AlRuLi2 in F-43m by PET-MAD-S 1.6 (machine-learned potential) -> E_form -0.15 eV per atom
β-quartz GeO2 by TPSS (remark: doubtful: it includes the strain energy of another functional's geometry) -> E_form -1.64 eV per atom [experiment: GeO2 (phase not stated): formation enthalpy = -538 kJ/mol (298 K)]
SnSi2C3 in Cm by r²SCAN (remark: doubtful: it includes the strain energy of another functional's geometry) -> E_form 0.14 eV per atom
TaLuO4 in I41/amd by r²SCAN+rVV10 (remark: doubtful: it includes the strain energy of another functional's geometry) -> E_form -3.50 eV per atom
hexagonal Mn5Si3 in P63/mcm by AM05 (remark: doubtful: it includes the strain energy of another functional's geometry) -> E_form -0.40 eV per atom [experiment: formation enthalpy = -231 kJ/mol, or -0.299 eV/atom (298 K)]
MgSr2B2S6 in C2/m by GGA-PBE (remark: doubtful: it includes the strain energy of another functional's geometry) -> E_form -1.19 eV per atom
Pd4GeSi3 in R3 by TPSS (remark: doubtful: it includes the strain energy of another functional's geometry) -> E_form -0.39 eV per atom
PbGeBi2 in R3m by PBE+D3(BJ)+SOC (remark: doubtful: it includes the strain energy of another functional's geometry) -> E_form 0.19 eV per atom
In3AlN4 in P-43m by LDA (remark: doubtful: it includes the strain energy of another functional's geometry) -> E_form -0.49 eV per atom
NbHf3O8 in P2/m by r²SCAN -> E_form -3.58 eV per atom
TiCr2MnO6 in R3 by GGA-PBE (remark: doubtful: it includes the strain energy of another functional's geometry) -> E_form -2.25 eV per atom
ZrCo6SiGe5 in P6mm by GGA-PBE (remark: doubtful: it includes the strain energy of another functional's geometry) -> E_form -0.33 eV per atom
tetragonal TiPbO3 in P4mm by rVV10 (remark: doubtful: it includes the strain energy of another functional's geometry) -> E_form -2.55 eV per atom [experiment: formation enthalpy = -286.5 kcal/mol (distorted CaTiO3 type, 298 K)]
VMn2AuO4 in Pmmm by LDA -> E_form -1.22 eV per atom
Ti3VSi4 in Pmmm by LDA (remark: doubtful: it includes the strain energy of another functional's geometry) -> E_form -0.56 eV per atom
IrNiCuAl3 in Cmcm by SevenNet-0 (machine-learned potential) -> E_form -0.56 eV per atom
TiZrMg2O6 in P4/mmm by GGA-PBE -> E_form -2.48 eV per atom
CuPt in P63/mmc by SevenNet-l3i5 (machine-learned potential) -> E_form -0.15 eV per atom
CdSn4S2Te3 in I4mm by r²SCAN -> E_form -0.31 eV per atom
Pb2Si in Imm2 by PET-OMAD-S (machine-learned potential) -> E_form 0.40 eV per atom
Cr3Si-type V3Ge by optB88-vdW (remark: doubtful: it includes the strain energy of another functional's geometry) -> E_form -0.26 eV per atom [experiment: formation enthalpy = -141.2 kJ/mol (cubic, 298 K)]
VHfTaTe6 in P3m1 by MACE-MPA-0 (machine-learned potential) (remark: doubtful: it includes the strain energy of another functional's geometry) -> E_form -0.46 eV per atom
Ni2CoHfSi4 in Pm by PET-OMat-S (machine-learned potential) -> E_form -0.43 eV per atom
VTi3O8 in C2/m by GGA-PBEsol -> E_form -2.95 eV per atom